Computed values

| Formula | Symmetry | System | Theory | Vacuum work function [eV] |
|---|---|---|---|---|
| MoV$_5$ | #12 | (110) slab, thickness t = 11.0 Å | HISS | 4.0 |